When CuCd₄Se₅ (I4̄, tetragonal) is calculated with r2SCAN meta-GGA, the theoretical density is 5.61 g/cm³, the energy relative to competing phases is 54 meV per atom, the crystal binding energy relative to isolated atoms is 2.68 eV atom⁻¹ and the total DOS at the Fermi energy is 0.53 per eV per atom.
We ran r2SCAN meta-GGA on Co₂Al₃ (P3̄m1, trigonal) and found that its theoretical density is 4.93 g/cm³, its energy relative to competing phases is 127 meV per atom, its crystal binding energy relative to isolated atoms is 4.40 eV atom⁻¹ and its total DOS at the Fermi energy is 0.69 per eV per atom.
When BeZnGe2As4 (I-42m) is calculated with r2SCAN+rVV10, the theoretical density is 5.18 g/cm³, the energy relative to competing phases is 14 meV per atom and the crystal binding energy relative to isolated atoms is 3.46 eV atom⁻¹.
When M-GdTaO₄ is calculated with r2SCAN meta-GGA, the theoretical density is 8.81 g/cm³, the energy relative to competing phases is -58 meV per atom and the crystal binding energy relative to isolated atoms is 7.40 eV atom⁻¹.
We ran r2SCAN meta-GGA on Ho₂Fe₃Al (R3̄m, rhombohedral) and found that its theoretical density is 8.53 g/cm³, its energy relative to competing phases is 27 meV per atom and its total DOS at the Fermi energy is 0.70 per eV per atom.
When Zr₃TiN₄ (P3̄m1, trigonal) is calculated with r2SCAN meta-GGA, the theoretical density is 6.87 g/cm³, the crystal binding energy relative to isolated atoms is 7.01 eV atom⁻¹ and the total DOS at the Fermi energy is 0.199 per eV per atom.
When Ca₂Pt₇InP₃ (I4̄m2, tetragonal) is calculated with r2SCAN meta-GGA, the theoretical density is 12.31 g/cm³, the energy relative to competing phases is -34 meV per atom, the crystal binding energy relative to isolated atoms is 5.30 eV atom⁻¹ and the total DOS at the Fermi energy is 0.31 per eV per atom.
We ran r2SCAN+rVV10 on AlSe (P6₃/mmc, hexagonal) and found that its theoretical density is 3.52 g/cm³, its energy relative to competing phases is 12 meV per atom and its crystal binding energy relative to isolated atoms is 4.04 eV atom⁻¹.
When Th₂SBr₂ (R3̄m, rhombohedral) is calculated with rev-vdW-DF2, the theoretical density is 7.69 g/cm³, the energy relative to competing phases is 2 meV per atom and the total DOS at the Fermi energy is 0.42 per eV per atom.
When L12 CoNi₃ is calculated with r2SCAN meta-GGA, the theoretical density is 9.16 g/cm³, the energy relative to competing phases is 29 meV per atom, the crystal binding energy relative to isolated atoms is 4.66 eV atom⁻¹ and the total DOS at the Fermi energy is 1.27 per eV per atom.
We ran r2SCAN meta-GGA on ScTaRu2 (Fm-3m) and found that its theoretical density is 11.22 g/cm³, its energy relative to competing phases is -58 meV per atom, its crystal binding energy relative to isolated atoms is 6.82 eV atom⁻¹ and its total DOS at the Fermi energy is 0.10 per eV per atom.
We ran r2SCAN+rVV10 on Ba2NiGa (R3m) and found that its theoretical density is 4.77 g/cm³, its energy relative to competing phases is 44 meV per atom, its crystal binding energy relative to isolated atoms is 3.34 eV atom⁻¹ and its total DOS at the Fermi energy is 0.86 per eV per atom.
We ran r2SCAN meta-GGA on Hf4TaN5 (I4/m) and found that its theoretical density is 14.07 g/cm³, its energy relative to competing phases is 97 meV per atom, its crystal binding energy relative to isolated atoms is 7.44 eV atom⁻¹ and its total DOS at the Fermi energy is 0.22 per eV per atom.
When Magnéli phase V₈O₁₅ is calculated with r2SCAN meta-GGA, the theoretical density is 4.71 g/cm³, the energy relative to competing phases is 1 meV per atom, the crystal binding energy relative to isolated atoms is 6.13 eV atom⁻¹ and the total DOS at the Fermi energy is 0.27 per eV per atom.
When Sc₃Hf₂Sb₃ (P6₃/mcm, hexagonal) is calculated with r2SCAN meta-GGA, the theoretical density is 7.93 g/cm³, the energy relative to competing phases is 42 meV per atom, the crystal binding energy relative to isolated atoms is 4.87 eV atom⁻¹ and the total DOS at the Fermi energy is 0.49 per eV per atom.
We ran r2SCAN meta-GGA on LaAl (Cmcm, orthorhombic) and found that its theoretical density is 5.19 g/cm³, its energy relative to competing phases is -20 meV per atom, its crystal binding energy relative to isolated atoms is 4.23 eV atom⁻¹ and its total DOS at the Fermi energy is 0.35 per eV per atom. Experiment gives it a density of 5.145 g/cm³ (X-ray density).
We ran r2SCAN meta-GGA on orthorhombic SnWO₄ and found that its theoretical density is 7.36 g/cm³, its energy relative to competing phases is 2 meV per atom and its crystal binding energy relative to isolated atoms is 5.79 eV atom⁻¹.
When CuCd₂GaTe₄ (I4̄, tetragonal) is calculated with r2SCAN+rVV10, the theoretical density is 5.91 g/cm³, the energy relative to competing phases is 12 meV per atom and the crystal binding energy relative to isolated atoms is 2.89 eV atom⁻¹.
When Mo3B4 (Immm) is calculated with r2SCAN meta-GGA, the theoretical density is 8.17 g/cm³, the energy relative to competing phases is 61 meV per atom, the crystal binding energy relative to isolated atoms is 6.36 eV atom⁻¹ and the total DOS at the Fermi energy is 0.43 per eV per atom.
When LiAu₃ (Pm3̄m, cubic) is calculated with r2SCAN meta-GGA, the theoretical density is 15.23 g/cm³, the energy relative to competing phases is -25 meV per atom, the crystal binding energy relative to isolated atoms is 3.33 eV atom⁻¹ and the total DOS at the Fermi energy is 0.29 per eV per atom.
We ran r2SCAN+rVV10 on LiSb₂Te₄ (R3̄m, rhombohedral) and found that its theoretical density is 6.05 g/cm³, its energy relative to competing phases is 27 meV per atom, its crystal binding energy relative to isolated atoms is 2.78 eV atom⁻¹ and its total DOS at the Fermi energy is 0.37 per eV per atom.
When Ba₄Ga₂O₇ (P2₁/c, monoclinic) is calculated with r2SCAN meta-GGA, the theoretical density is 5.85 g/cm³, the energy relative to competing phases is -41 meV per atom and the crystal binding energy relative to isolated atoms is 5.25 eV atom⁻¹.
When AgMg₂GaSe₄ (I4̄2m, tetragonal) is calculated with r2SCAN+rVV10, the theoretical density is 4.46 g/cm³, the energy relative to competing phases is 17 meV per atom and the crystal binding energy relative to isolated atoms is 3.56 eV atom⁻¹.
When ZrSb (Cmcm, orthorhombic) is calculated with vdW-DF3-opt2, the theoretical density is 7.57 g/cm³, the energy relative to competing phases is 10 meV per atom and the total DOS at the Fermi energy is 0.71 per eV per atom.